[HSE06] baddeleyite-type hafnium oxide, W_Hf–H_i pair, charge -1, spin 1, about C1 symmetry, nucleus: W with 1 H at 1.64 Å and 7 O at 2.01 to 2.67 Å, part of the defect and with the most spin (remark: transition-metal guests' couplings missed their lab check; much of the isotropic part may be the PAW potential's error; the PAW potential made test molecules' isotropic parts too large; the orbital term is left out, and may be large; the isotropic part lacks core polarization; in a test radical the isotropic part was over 25% off the all-electron value): principal ¹⁸³W hyperfine value (smallest in size) = -140 MHz, principal ¹⁸³W hyperfine value (middle in size) = -174 MHz, principal ¹⁸³W hyperfine value (largest in size) = -179 MHz